{"formula": "interstitial O near the interface of a-SiO2 on a-InGaZnO4 (interface model 2)", "case": "in amorphous InGaZnO4, 4.0 Å from interface 2, coordinated by 2 In and 1 Zn in charge state +1 and by 2 In and 1 Zn in charge state -2", "xc": "HSE", "remark": "one site in one model; the defect moves or rebonds away from this site; this method missed its lab check; includes rebonding", "vertical level above valence band of amorphous InGaZnO4 (charge +1 to 0) [eV]": 2.90, "relaxation energy after the vertical transition (charge +1 to 0) [eV]": 1.71, "mass-weighted displacement ΔQ between the charge states (+1/0) [amu^½ Å]": 7.0}